DFT results

We ran PW6B95-D3(BJ)//ωB97X-D3(BJ) on the product complex of the gas-phase ligand exchange Sn(N(CH3)2)4 + BH3 → SnH(N(CH3)2)3 + BH2N(CH3)2 (spin-zero state) (remark: not checked against measurements) and found that its enthalpy at 298 K with respect to the infinitely separated reactants is -241.8 kJ mol⁻¹.

When the product complex of the gas-phase ligand exchange Al(CH3CH(CH3)O)(CH3)2 + In(CH3)3 → Al(CH3)3 + In(CH3CH(CH3)O)(CH3)2 (spin-zero state) is calculated with r2SCAN-D4//ωB97X-D3(BJ) (remark: not checked against measurements), the enthalpy at 298 K with respect to the infinitely separated reactants is -109.8 kJ mol⁻¹.